{"compound": "4H-SiC", "space_group": "P63mc", "system": "F on C's site next to vanadium (V, which isn't a vacancy) on Si's site, 4H polytype, charge 0, spin 1, on the hexagonal site of Si and the quasi-cubic site of C, about Cs symmetry, nucleus: Si with 4 C at 1.85 to 1.91 Å, 3.07 Å from the atom with the most spin, mean of 2 alike", "method": "HSE", "remark": "the isotropic part lacks core polarization", "²⁹Si Fermi contact term [MHz]": -11.7, "anisotropic ²⁹Si hyperfine constant b (A∥ = a + 2b) [MHz]": -0.85}
{"compound": "ZrSiO₄", "space_group": "I4₁/amd, tetragonal", "system": "Y_Zr–La_Zr, charge 0, spin 1, about C1 symmetry, nucleus: Si with 4 O at 1.60 to 1.62 Å, 6.5 Å from the atom with the most spin", "method": "HSE", "remark": "the defect's images may have set the spin's place; the isotropic part lacks core polarization", "²⁹Si Fermi contact term [MHz]": 15.7, "anisotropic ²⁹Si hyperfine constant b (A∥ = a + 2b) [MHz]": -0.17}
{"compound": "Si", "system": "Naᵢ–Au_Si, charge +1, spin 1/2, about Cs symmetry, nucleus: Si with 4 Si at 2.33 to 2.36 Å, 2.33 Å from the atom with the most spin, mean of 2 alike", "method": "DD-PBE0 on HSE06 geometries", "remark": "the ground state is unsure; the isotropic part lacks core polarization", "²⁹Si Fermi contact term [MHz]": -5.83, "anisotropic ²⁹Si hyperfine constant b (A∥ = a + 2b) [MHz]": -4.00}
{"compound": "zinc-blende SiGe", "system": "Ag_Si defect, an ordered alloy, charge +1, spin 1, about Cs symmetry, nucleus: Si with 4 Ge at 2.40 Å, 10.05 Å from the atom with the most spin, mean of 2 alike", "method": "HSE", "remark": "the isotropic part lacks core polarization", "²⁹Si Fermi contact term [MHz]": -3.40, "anisotropic ²⁹Si hyperfine constant b (A∥ = a + 2b) [MHz]": -1.17}
{"compound": "β-Si₃N₄", "system": "Irᵢ defect, charge 0, spin 1/2, about C1 symmetry, nucleus: Si with 4 N at 1.74 to 1.82 Å and 1 Ir at 2.34 Å, 2.34 Å from the atom with the most spin", "method": "r²SCAN on HSE06 geometries", "remark": "the isotropic part lacks core polarization", "²⁹Si Fermi contact term [MHz]": 10.6, "anisotropic ²⁹Si hyperfine constant b (A∥ = a + 2b) [MHz]": -0.60}
{"compound": "α-quartz SiO₂", "space_group": "P3₂21, trigonal", "system": "Oᵢ–S_O, charge -1, spin 1/2, about C1 symmetry, nucleus: Si with 4 O at 1.59 to 1.64 Å, 2.89 Å from the atom with the most spin", "method": "PBEsol on HSE06 geometries", "remark": "this charge is never the stable one; the isotropic part lacks core polarization", "²⁹Si Fermi contact term [MHz]": 9.96, "anisotropic ²⁹Si hyperfine constant b (A∥ = a + 2b) [MHz]": -0.42}
{"compound": "HfO2", "space_group": "Pca21", "system": "Si on Hf's site next to a vacancy of O, charge -3, spin 1/2, on the O site with 3 Hf at a mean 2.10 Å, about C1 symmetry, nucleus: Si with 2 O at 1.76 to 1.79 Å and 2 Hf at 2.59 to 2.83 Å, part of the defect and with the most spin", "method": "r²SCAN on HSE06 geometries", "remark": "the electron may be partly the host's own; the isotropic part lacks core polarization", "²⁹Si Fermi contact term [MHz]": -225, "anisotropic ²⁹Si hyperfine constant b (A∥ = a + 2b) [MHz]": -26.9}
{"compound": "Si2N2O", "space_group": "Cmc21", "system": "B on Si's site next to O on N's site, charge -1, spin 1/2, about C1 symmetry, nucleus: Si with 1 O at 1.65 Å and 3 N at 1.69 to 1.75 Å, 3.07 Å from the atom with the most spin", "method": "PBEsol on HSE06 geometries", "remark": "this charge is never the stable one; the isotropic part lacks core polarization", "²⁹Si Fermi contact term [MHz]": -195, "anisotropic ²⁹Si hyperfine constant b (A∥ = a + 2b) [MHz]": -5.96}